{"compound": "MgMnTe2", "space_group": "P-4m2, no. 115", "method": "hybrid DFT (HSE06)", "computed band gap [eV]": 3.2}
{"compound": "BN", "space_group": "F-43m", "method": "the RPA on formation and cohesion (on r2SCAN's orbitals)", "cohesive energy by the RPA [eV per atom]": 6.49, "formation energy by the RPA [eV per atom]": -1.31, "experiment": "cohesive energy 6.7 eV per atom (zincblende), formation enthalpy -266.1 kJ/mol (cubic (c-BN), 298 K)"}
{"compound": "iron mononitride (FeN)", "space_group": "F-43m, no. 216", "method": "hybrid DFT (HSE06)", "computed band gap [eV]": 1.4}
{"compound": "Ni5(PO4)4", "space_group": "P-1, no. 2", "method": "r2SCAN+U", "computed least direct gap [eV]": 0.40}
{"compound": "BaPuO3", "space_group": "Pnma", "method": "DFT (r2SCAN)", "remark": "the magnetic order is undecided", "largest atomic moment [μB]": 3.56, "magnetisation [T]": 0.55, "lead of parallel spins over the best other order [meV per magnetic atom]": 0.0}
{"compound": "CaNi4O6", "space_group": "Cmcm, no. 63", "method": "DFT (r2SCAN)", "volume [Å³ per atom]": 10}
{"compound": "Y3Au (031)", "space_group": "Pnma, no. 62", "method": "DFT (r2SCAN)", "surface energy [J/m²]": 1.1}
{"compound": "LiPdH3 (211)", "space_group": "Pm-3m, no. 221", "method": "DFT (r2SCAN)", "work function [eV]": 4.3}